{"formula": "the first intermediate in the aqueous cleavage of the Si-N bond of Si(NH2)2F-N(SiH3)2 (a cluster model of silicon nitride) by water (helped by NH3)", "case": "3 further explicit waters, etchant at 1 mol/L, associative path; at this point: adduct", "xc": "ωB97M-V/SMD//B3LYP-D4", "Wiberg bond index of the Si–N bond to the leaving group": 0.69, "IAO atomic charge at the Si centre [e]": 1.78, "net atomic charge of the leaving N from IAO population analysis [e]": -1.33, "Wiberg bond index of the newly formed Si–O bond": 0.39}